Simulation summary

Calculations on the reaction Cl(g) → Cl(surface) on initially bare AlN(10-10), after adsorbing 4.3 Cl per nm² (0.93 nm² cell) with rev-vdW-DF2//r²SCAN+rVV10 (remark: not checked against measurements; a rebuilt layer, which a real surface needn't reach) yield a mean ΔE_rxn from zero up to this coverage of -3.29 eV.
Calculations on the reaction Si-H* + SnCl4 → Si-SnCl3* + HCl on (110) face of silicon in which every outermost atom carries one hydrogen atom (in-plane cell area 1.25 nm²) with r²SCAN+rVV10 (remark: this method missed its lab check on barriers) yield a transition-state energy relative to the adsorbed state of 1.83 eV and an E_TS relative to the separated reactants of 1.49 eV.
Calculations on the reaction H2(g) → H* + H* (dissociative adsorption) at the two atoms of one dimer (bare As and bare As) on clean GaAs(001)-c(4×4)β surface (central dimer of the block, 1.28 nm² surface cell) with r²SCAN+rVV10 (remark: not checked against measurements; other bonds change too) yield a reaction energy with the separated reactants as the zero of energy, to the product of 1.16 eV.
Calculations on the process AlCl2(NSi2H6)(g) + e⁻ → AlCl2(g) + NSi2H6⁺(g, rearranged) + 2e⁻ with r²SCAN-D4//ωB97X-D3(BJ) (remark: not checked against measurements) yield a thermodynamic energy threshold E_thr at 0 K of 10.50 eV.
Calculations on scandium incorporated on the silicon sublattice (Sc_Si) in beta-Si3N4 (dopant-favourable growth limit, (Δμ_Sc, Δμ_Si) = (-3.33, -1.6) eV with respect to the elements) with r²SCAN with HSE06 band edges + a polaron self-interaction correction (remark: not converged with the cell's size; not checked against measurements) yield a formation energy in the 0 charge state with the Fermi level at the valence band maximum of 3.72 eV.
Calculations on the reaction O-H* + RuCp2 → O-Ru(C5H5)* + CpH (first ligand exchange) on OH-terminated α-cristobalite SiO2(101), 4.9 single SiOH/nm² (in-plane supercell area 1.63 nm²) with r²SCAN+rVV10 (remark: this method missed its lab check on barriers) yield a forward reaction barrier from the adsorbed state of 1.87 eV, an E_TS relative to separated reactants of 1.03 eV, a ΔE‡_rev (adsorbed products) of 0.68 eV and a maximum uphill energy along the full pathway through desorption, from any state to any later one of 3.08 eV.
Calculations on germanium incorporated on the nitrogen sublattice (Ge_N) in wurtzite GaN (M_tot = 1 μ_B at q = +4, M_tot = 2 μ_B at q = +3, metastable state at q = +4) with DD-r²SCAN (remark: it has rearranged away from the named sites; one charge is never the lowest (negative U); the same atoms are lower as another defect; the spin is unsure; such values missed their lab check) yield a vertical emission energy for radiative capture of an electron by the defect in charge state +4 of 1.31 eV and an optical ionization energy (vertical) for hole detrapping from charge +4 of 2.38 eV.
With r²SCAN+rVV10, we obtain for free-standing ML GaS containing one (OH)_S center a favored charge state with the Fermi energy at the gap centre of 1 e.
Calculations on the reaction Ru(C6H6)(chd)* + O* → Ru(cyclo[CH2CHCHCHCHCH])(C6H6)* + OH* on Ru(0001) precovered with 5.0 O per nm² (1.59 nm² cell, chd: 1,3-cyclohexadiene) with harmonic transition-state theory on r²SCAN+rVV10//rev-vdW-DF2 (remark: the same calculation in rev-vdW-DF2 missed its lab check on clean surfaces' barriers; may be too fast, as any rise to the separated fragments isn't counted) yield a log10 k_fwd (s⁻¹ per site, unit coverages) at 200 °C of -6.6, a log10 k_fwd (s⁻¹ per site, unit coverages) at 300 °C of -3.1 and a log10 k_fwd (s⁻¹ per site, unit coverages) at 400 °C of -0.6.
With PBEsol on rescaled r²SCAN geometries, we obtain for a free-standing 1.06 nm thick (110) film of IrAl (Pm-3m) (5 atomic layers thick, [1-10] transport direction, T = 300 K) (remark: not checked against measurements) a ballistic conductance per unit width for a Fermi level shift of -0.2 eV of 7.35 G₀/nm, a ballistic conductance per unit width for a Fermi level shift of -0.1 eV of 7.33 G₀/nm, a ballistic conductance per unit width for a Fermi level shift of +0.1 eV of 7.04 G₀/nm and a ballistic conductance per unit width for a Fermi level shift of +0.2 eV of 6.29 G₀/nm.
Calculations on the aqueous conversion of [Sn(OH)2(H2O)] (distorted trigonal pyramidal, singlet) to [Sn(OH)2(H2O)2] (seesaw, singlet) (balancing H2O in the liquid state) with r²SCAN-D4/SMD//B3LYP-D4 with no outer waters (remark: not checked against measurements) yield a standard free energy change ΔG° at 25 °C of 8.7 kJ mol⁻¹.
With HISS, we obtain for nitrogen substituting for oxygen in amorphous indium gallium oxide with In:Ga = 1:5 (O position with first-shell Ga at 1.87, 1.94 Å and In at 2.16 Å in the undefected host, E_F at the CB minimum, (1/2)N2 and (1/2)O2 as energy references) (remark: a learned potential made the glass; not checked against measurements, and a related check on crystals missed; a single hole may be bound too weakly; one site in one model) a defect formation energy E^f[X^q] for q = 0 of 4.58 eV.